ωB97X-D3(BJ) gives gaseous Co(acac)⁻ (quartet, anion of: (acetylacetonato)cobalt) a shortest center-to-ligand Co-O distance of 2.034 Å, a maximum Co–O distance (central atom to ligand) of 2.065 Å and a θ(O–Co–O) of 92 deg.

r2SCAN meta-GGA predicts that substitutional S on W sites at the WSi2(110)/TaN(0001) interface (tetragonal WSi2, Ta-terminated WC-type TaN) (interfacial solute density of one atom per 0.71 nm², 4:9 surface cells in coincidence at 0.2°, TaN side strained by 3.1% and 2.3%) (remark: this method missed its lab check; an idealized interface, with no sites tried inside the TaN; the host has moments that may be an artifact; the conductor would break within itself first) has a Δ(2γ_int) per solute atom in the Rice-Wang model, solute on the TaN fracture surface (negative = embrittling) of -4.92 eV and a segregation-induced change in W_sep per unit area (solute staying on the TaN fracture surface) of -1.11 J m⁻².

RPBE//rev-vdW-DF2 predicts that the reaction Mo(NH3)F* → Mo(NH3)* + F* on Mo/N-terminated β-Mo2N(001) (remark: this method puts whole depositions too far uphill) has a ΔE of reaction with adsorbates at infinite separation of 0.14 eV.

HSE06 on r2SCAN geometries gives an O atom (bonded to 1 Ga and 3 Zn; 2.99 Å from the defect) at interstitial H (charge -1; as a hydroxyl; nearest metals Zn at 2.4 Å, Ga at 2.5 Å, Zn at 2.5 Å, Zn at 2.5 Å and Ga at 3.0 Å) in amorphous Ga-Zn oxide (Ga:Zn = 1:2) (remark: such values missed their lab check; a learned potential made the glass; metals trap two of the electrons, and in HSE06 such forms are almost never as stable as charge +1) a C_Q (e²qQ/h) of ¹⁷O of -3.47 MHz.

B3LYP-D4/C-PCM predicts that Si(OH)3-C2H5 in an aqueous medium (dash indicates the target bond, before onset of attack) has a Si-C bond distance (bond to the leaving group) of 1.850 Å.

PBE0-D3(BJ)//ωB97X-D3(BJ) gives the gas-phase dissociative ionization e⁻ + PH2Et → PH2⁺ + C2H5 + 2 e⁻ (remark: not checked against measurements) an Eth (thermochemical, 0 K) of 12.84 eV.

HISS + one-dimensional multiphonon theory with HSE06 coupling predicts that Si_Ga–V_O in IGZO (InGaZnO4) (P2/m, #10) (cations ordered, O site, first shell of 1 Ga + 3 In with mean distance 2.15 Å, m_tot = 1 μB at q = +2 and 0 μB at q = +1, metastable (not lowest-energy) state at q = +1) (remark: one charge is never the lowest (negative U); the pair isn't bound at some charges; near or past the s-wave limit, so it only shows fast capture; such values missed their lab check badly, and real capture can be far faster) has an electron-capture cross section of the +2 charge state at 300 K, direct multiphonon process of 9.3e-12 cm².

transition-state theory on HSE06-D3(BJ)//r2SCAN+rVV10 gives the reaction Mo(CO)6 → Mo(CO)5* + CO on β-Si3N4(0001) with 6.0 OH and 6.0 NH per nm² (1.50 nm² cell, gas at 10 Pa) (remark: r2SCAN+rVV10 missed its lab check on sticking probabilities; the slab has a lower form) a log₁₀ of the net reaction rate per surface site (s⁻¹) at 150 °C, side reactions ignored of -10.6, a log₁₀ of the net reaction rate per surface site (s⁻¹) at 250 °C, side reactions ignored of -8.6, a log₁₀ of the net reaction rate per surface site (s⁻¹) at 350 °C, side reactions ignored of -7.2 and a log₁₀ of the net reaction rate per surface site (s⁻¹) at 450 °C, side reactions ignored of -6.2.